Computed values

- hexagonal COSc₂ [No. 187]: PBE density of states within about 0.2 eV of the Fermi level 0.060 states/eV per atom
- rhombohedral Co₃GePdSi₃ [No. 146], -3.6% strain applied along the [0001] axis: PBE density of states within about 0.2 eV of the Fermi level 0.428 states/eV per atom, energy relative to the unstrained cell 11.58 meV/atom, uniaxial stress, positive in tension -8.611 GPa
- Li2BC2 [I4/mmm]: PBEsol density of states within about 0.2 eV of the Fermi level 0.260 states/eV per atom
- MoReTe4 [P-6m2], at 0.5 GPa: LDA density of states within about 0.2 eV of the Fermi level 0.666 states/eV per atom, spin polarisation near the Fermi level 6.04 %, largest spin moment on one atom 0.174 μB
- tetragonal copper(II) sulfide (CuS) [No. 131], +1% [110] uniaxial strain, lateral dimensions fixed: PBE density of states within about 0.2 eV of the Fermi level 0.402 states/eV per atom, mean Fermi velocity 6.102 10⁵ m/s, energy relative to the unstrained cell 0.297 meV/atom, uniaxial stress, positive in tension 0.737 GPa
- C15 W₂Zr, -1.2% biaxial strain parallel to (001): PW91 density of states within about 0.2 eV of the Fermi level 0.473 states/eV per atom, energy relative to the unstrained cell 5.365 meV/atom, mean in-plane stress, positive in tension -3.909 GPa
- monoclinic CoGe₃Ni₃Si [No. 6]: LDA density of states within about 0.2 eV of the Fermi level 0.297 states/eV per atom
- gray tin (tin), +1.6% strain applied along the [001] axis: PBE density of states within about 0.2 eV of the Fermi level 0.090 states/eV per atom
- tetragonal chromium niobate (CrNbO₄) [No. 119], +1% biaxial strain parallel to (001): revTPSS density of states within about 0.2 eV of the Fermi level 0.056 states/eV per atom, spin polarisation near the Fermi level 72.48 %, largest spin moment on one atom 2.791 μB
- rutile-type tellurium dioxide: PBE (remark: doubtful) density of states within about 0.2 eV of the Fermi level 0.044 states/eV per atom
- rhombohedral S₄TaW [No. 160]: PBE+D3(BJ) density of states within about 0.2 eV of the Fermi level 0.377 states/eV per atom
- trigonal Al₂GaSiSr [No. 164]: PBE density of states within about 0.2 eV of the Fermi level 0.306 states/eV per atom, shear modulus (Hill average) 25.63 GPa, Young's modulus (Hill average) 65.91 GPa, elastic constant C11 93.12 GPa, elastic constant C12 44.28 GPa, elastic constant C13 26.01 GPa
- hexagonal close-packed zirconium: PBEsol density of states within about 0.2 eV of the Fermi level 1.022 states/eV per atom, mean Fermi velocity 3.338 10⁵ m/s, Drude plasma energy (mean over directions) 4.120 eV, Drude plasma energy (in the basal plane) 3.961 eV, Drude plasma energy (along c) 4.420 eV, resistivity times mean free path, ρλ (mean over directions) 12.68 10⁻¹⁶ Ω m²
- rhombohedral AsHg₂I [No. 160], in the Cd₂AsI lattice: PBEsol+D3 density of states within about 0.2 eV of the Fermi level 0.089 states/eV per atom
- monoclinic Se₆Sn₂W [No. 12]: LAK density of states within about 0.2 eV of the Fermi level 0.442 states/eV per atom
- gallium(III) telluride (Ga₂Te₃), isolated sheet, in the In₂Te₃ lattice: PBE density of states within about 0.2 eV of the Fermi level 0.705 states/eV per atom